Crystal & Symmetry & System & Functional & Remark & Magnetic moment [μB/atom] \\
\hline
Fe5Co4Si3 & Imm2 & - & DFT (PBEsol) & doubtful & 1.28 \\
CsRb2Cr3Se6 & Cm & - & PBEsol+U & - & 0.75 \\
CoCdMgAs$_2$O$_8$ & P1 & - & HSEsol & - & 0.23 \\
LaCoNiAs2 & I-4m2 & (100) surface, 4.1 Å film & DFT (PBEsol) & - & 0.00 \\
rubidium potassium manganese fluoride (RbKMnF$_6$) & F-43m & - & vdW-DF-C09 & - & 0.33 \\
intermetallic Fe$_4$PtNi (110) surface & Pmmm & 6.2 Å film & HSE12s & - & 2.39 \\
Pd3Ni & P63/mmc & (0001) surface, 8.8 Å film & SCAN+rVV10 & - & 0.55 \\
MnCuGa & P-62m & (10-10) surface, 8.1 Å film & vdW-DF-cx & - & 1.20 \\
FePt4Pd4 & I4/mmm & - & DFT (PBEsol) & - & 0.61 \\
ScMnGe & Pnma & - & HISS & not the ground state & 1.30 \\
CuNiO2 & C2/m & - & HSE06 hybrid DFT & - & 0.25 \\
zinc vanadium oxide (ZnVO$_3$) & Pnma & (100) surface, 7.7 Å film & r2SCAN meta-GGA & - & 0.20 \\
intermetallic CoPt$_3$Ni$_3$ & - & (010)-oriented film, about 7 Å thick (on the ordered crystal's own axes) & HSE06 hybrid DFT & - & 0.85 \\
intermetallic NdAgSn & P6$_3$mc & - & v2-sregTM & - & 1.10 \\
intermetallic HfCrFeAl (110) surface & F-43m & 4.3 Å film & PBEsol+SOC & - & 0.89 \\
yttrium copper manganese telluride (YCuMnTe$_3$) & Cmcm & atomically thin sheet, 2 layers & r²SCAN+rVV10 & - & 0.83 \\
LaCrS3 & Pnma & - & optB88-vdW & - & 0.60 \\
PuBi & Fm-3m & (110) surface, 11.1 Å film & DFT-LDA & not the ground state & 2.57 \\
Sr2CoPtO6 & I4/m & (100) surface, 10.5 Å film & DFT-LDA & - & 0.30 \\
CrAl4 & I4/m & - & r²SCAN+SOC & - & 0.13 \\
CrNi5 & P4/mmm & - & HSE06 hybrid DFT & doubtful & 1.06 \\
iron bismuth fluoride (FeBi$_2$F$_8$) & C2/m & - & BEEF-vdW & - & 0.36 \\
intermetallic RuCo$_2$Ag (11-20) surface & P3m1 & 6.6 Å film & r²SCAN+rVV10 & - & 1.23 \\
VFe3Mn2Ge2N2 & Fmm2 & - & DFT (PBEsol) & doubtful & 0.04 \\
Cr3NAs & I4/mcm & - & TM & doubtful: the cells may be in different spin or electronic states, so their differences needn't come from the stated change & 0.53 \\
CmPd$_3$ (111) surface & Pm-3m & 4.7 Å film & r2SCAN meta-GGA & not the ground state & 1.78 \\
Sc2ZrTi3Mn2P4 & Cm & - & r²SCAN+rVV10 & doubtful & 0.34 \\
intermetallic MgLaCu$_2$ & - & (10-10)-oriented film, about 8 Å thick, with Co for the outermost Cu & r2SCAN meta-GGA & - & 0.34 \\
D019 Co3Pt & P63/mmc & (0001) surface, 4.1 Å film & HSE06 hybrid DFT & - & 1.71 \\
intermetallic MoCr & - & (110)-oriented film, about 10 Å thick, with Fe for the outermost Cr & v2-sregTM & doubtful & 0.23 \\
Sc6SiSe5 & - & (010) film, about 12 Å thick ({110} on the underlying cubic axes), with Fe for the outermost Sc & MS-PBEl & - & 0.50 \\
Ti4TaFe5 & P4/mmm & - & DFT (PBEsol) & - & 0.08 \\